crystal, symmetry, case, functional, remark, binding energy to the dislocation in charge state 0 (positive = attractive) [eV]
germanium, No. 227, "Au replacing Ge at a full screw dislocation, Burgers vector 1/2⟨110⟩, line along ⟨110⟩, core structure: glide set, reconstructed with a double period, one defect per 16.1 Å of line", r²SCAN, this method missed its lab check in Si, 1.36